First-principles data

crystal & space group & case & theory & result \\
\hline
MgPdZn$_{2}$ & I4/mmm & - & DFT (r2SCAN) & ab-plane ρ × λ 10.80 10⁻¹⁶ Ω m²; product of resistivity and electron mean free path along the c direction 17.51 10⁻¹⁶ Ω m² \\
Ni$_{3}$In$_{2}$Ag & P6/mmm & - & DFT (PBEsol) & ab-plane ρ × λ 11.40 10⁻¹⁶ Ω m²; product of resistivity and electron mean free path along the c direction 7.071 10⁻¹⁶ Ω m²; ν$_{H}$ 0.345; polycrystalline P-wave velocity 4.482 km/s; polycrystalline transverse sound velocity 2.182 km/s; θ$_{D}$ from the mean sound velocity 287.3 K \\
AgB & P-3m1 & on the lattice of PtB & DFT (PBEsol) & ab-plane ρ × λ 7.468 10⁻¹⁶ Ω m²; product of resistivity and electron mean free path along the c direction 8.641 10⁻¹⁶ Ω m² \\
Ag$_{3}$Cu & I4/mmm & on the lattice of Pd3Cu & DFT (r2SCAN) & ab-plane ρ × λ 7.941 10⁻¹⁶ Ω m²; product of resistivity and electron mean free path along the c direction 7.631 10⁻¹⁶ Ω m² \\
MgNiP & P4/nmm & - & DFT (PBEsol) & ab-plane ρ × λ 11.55 10⁻¹⁶ Ω m²; product of resistivity and electron mean free path along the c direction 14.81 10⁻¹⁶ Ω m²; ν$_{H}$ 0.276; polycrystalline P-wave velocity 6.538 km/s; polycrystalline transverse sound velocity 3.637 km/s; θ$_{D}$ from the mean sound velocity 501.7 K \\
LaCuAs & P-6m2 & - & DFT (r2SCAN) & ab-plane ρ × λ 17.18 10⁻¹⁶ Ω m²; product of resistivity and electron mean free path along the c direction 18.87 10⁻¹⁶ Ω m² \\
rock salt ZrN & - & +3% biaxial strain in the (111) plane, other dimensions held & DFT (r2SCAN) & ab-plane ρ × λ 7.047 10⁻¹⁶ Ω m²; product of resistivity and electron mean free path along the c direction 7.107 10⁻¹⁶ Ω m²; energy difference ΔE with respect to the unstrained lattice 38.11 meV per atom; average in-plane stress (σ$_{xx}$ + σ$_{yy}$)/2 (tensile > 0) 15.86 GPa \\
LaCuIn & P6$_{3}$/mmc & - & DFT (PBEsol) & ab-plane ρ × λ 15.96 10⁻¹⁶ Ω m²; product of resistivity and electron mean free path along the c direction 7.386 10⁻¹⁶ Ω m²; ν$_{H}$ 0.304; polycrystalline P-wave velocity 3.472 km/s; polycrystalline transverse sound velocity 1.844 km/s; θ$_{D}$ from the mean sound velocity 215.5 K \\
In & I4/mmm & - & DFT (LDA) & ab-plane ρ × λ 7.142 10⁻¹⁶ Ω m²; product of resistivity and electron mean free path along the c direction 6.824 10⁻¹⁶ Ω m² \\
Ti$_{2}$Re & P$\bar{3}$m1 & - & DFT (r2SCAN) & ab-plane ρ × λ 16.02 10⁻¹⁶ Ω m²; product of resistivity and electron mean free path along the c direction 5.959 10⁻¹⁶ Ω m² \\
MoIr & P4/mmm & - & MS-B86bl & ab-plane ρ × λ 7.005 10⁻¹⁶ Ω m²; product of resistivity and electron mean free path along the c direction 9.042 10⁻¹⁶ Ω m² \\
V$_{2}$AlC & R$\bar{3}$m & - & DFT (r2SCAN) & ab-plane ρ × λ 9.221 10⁻¹⁶ Ω m²; product of resistivity and electron mean free path along the c direction 10.29 10⁻¹⁶ Ω m²; total-energy difference E − E_P63/mmc 98.21 meV per atom \\